First-principles data

With RPBE//rev-vdW-DF2, we obtain for the bond scission of adsorbed CH3C(C)OH that gives CH2C(C)OH* and H* on rhodium (211) a forward barrier Ea,fwd, referenced to the adsorbed reactant of 0.58 eV.
Calculations on the aqueous cleavage of the In-O bond of [In(OH)3-OSi(OH)3]⁻ (a cluster model of a silicate of In) by F⁻ (3 further explicit waters, etchant at 1 mol/L, an alternative to the lowest path found, a path on which the metal first binds the new group) with PBE0-D3(BJ)/SMD//B3LYP-D4 (remark: this method missed its lab check; continuum solvation is poor at so high a charge; the metal has fewer neighbors than in many solids, so may react far more easily than its film; the metal may hold too few waters; ωB97M-V's barriers on metals are below measured ones; forms with a further bridge, which can be much lower, were left out) yield a maximum Gibbs energy rise from the reactants or any minimum to a later transition state at 25 °C of 44.0 kJ mol⁻¹.
Calculations on tetragonal (P42/nmc) Hf0.5Zr0.5O2:Ta,N with Ta at a cation-site fraction of 6.25% and N at an anion-site fraction of 3.12% (stress-free, one quasi-random Hf15Zr15Ta2O62N2 cell) with LDA (remark: the same calculation in r2SCAN+rVV10 missed its lab check; the cell is held, and may deform if free; functionals disagree widely) yield a mean strain-clamped static permittivity, electronic plus ionic of 54.2, a minimum principal static dielectric constant (clamped, constant strain) of 20.0, a middle eigenvalue of the static dielectric tensor at fixed strain of 61.6 and a maximum principal static dielectric constant, strain-clamped of 81.1.
Calculations on gaseous HfF4 (name: hafnium tetrafluoride) with ωB97M-V//ωB97X-D3(BJ) yield a weight of F-centered 2p orbitals in the vertical-ionization hole orbital of 99 % and a r_rms of the orbital vacated on vertical ionisation of 2.0 angstrom.
With r2SCAN+rVV10, we obtain for the reaction OH* + PhCOOH → C7H5O2* + H2O (PhCOOH = benzoic acid) on amorphous SiO2 with a methylated surface, used as a model of SiOCH, having 2.8 Si-CH3 and 1.4 OH per square nanometer (1.45 nm² cell) (remark: not checked against measurements; one patch of a glass that a learned potential made; the slab may have a lower form) an adsorbed-product state energy with respect to the isolated reactants of -0.53 eV, a reaction energy including product desorption, relative to the separated reactants of -0.04 eV and a desorption energy E_des of the gas-phase product of 0.48 eV.
Calculations on HfO2:Ti (Pca2₁, Ti on 6.25% of cation sites) ((111) film at +2% biaxial strain, one quasi-random Hf30Ti2O64 cell, lowest unconstrained path found for polarization reversal in 32 formula units) with r2SCAN+rVV10 (remark: not checked against measurements) yield a polarization reversal barrier of 38.8 meV per formula unit.
Calculations on wurtzite Al0.67Sc0.33N with B on 16.7% of the cation sites ((0001) film at +1% biaxial strain, one quasi-random Al24Sc16B8N48 cell) with r²SCAN (remark: the same calculation in r2SCAN+rVV10 missed its lab check) yield an ε∞ (E ⊥ c) of 5.26 and an εzz^∞ (z ∥ c) of 5.38.
Calculations on a pair of neutral Cs and La atoms in vacuum (lowest electronic state found, relative to the separate atoms) with scalar-relativistic CCSD(T) (remark: not checked against measurements) yield a V(r = 0.9 Å) of 530.7 eV, a V(r = 1 Å) of 356.6 eV, a V(r = 1.1 Å) of 249.8 eV, a V(r = 1.2 Å) of 179.7 eV, a V(r = 1.3 Å) of 130.5 eV and a V(r = 1.4 Å) of 95.62 eV.
Calculations on vapor-phase GeH2(PH3) splitting into neutral GeH2 and PH3 fragments with ωB97M-V//ωB97X-D3(BJ) (remark: not checked against measurements) yield a BDE at 0 K of 0.75 eV.
Calculations on gaseous SiMe(OEt) (name: ethoxo(methyl)silicon) with ωB97M-V//ωB97X-D3(BJ) (remark: more diffuse functions might bind the anion more; the ion is at best metastable) yield a proportion of Si 3p character in the extra electron's orbital in the optimised anion structure of 84 %, a proportion of O 2p character in the extra electron's orbital in the optimised anion structure of 7 %, a portion of the geometry-optimised anion's extra-electron orbital falling outside the shells occupied in the free atoms of 6 % and a √⟨r²⟩ of the excess-electron orbital at the anion's equilibrium structure of 2.3 angstrom.
With r2SCAN+rVV10//rev-vdW-DF2, we obtain for MoH2Cp2 adsorbed on Mo(110) precovered with 11.4 O per nm² (1.75 nm² cell) (remark: the same calculation in rev-vdW-DF2 missed its lab check on clean surfaces; an adsorbed state may be short-lived; it may split as it lands; the layer has a lower arrangement that the search missed; it binds differently on the clean surface) a change in adsorption energy relative to the clean surface (positive = weaker binding) of 0.89 eV.
Calculations on the etch step (*N)2(*NH)Si(OH) + H2O(g) → (*N)(*NH)Si(OH)2 + *NH (H2O breaking the Si-N back bond (to *N)) on β-Si3N4(0001) with 6.0 OH and 6.0 NH per nm² (1.50 nm² cell) with r2SCAN+rVV10 (remark: this method missed its lab check on barriers; the surface is metastable, as it has a lower form) yield a ΔE‡ relative to the adsorbed reactants of 1.97 eV, a saddle-point energy relative to the separated-reactant asymptote of 1.33 eV and an Ea (reverse) of 0.84 eV.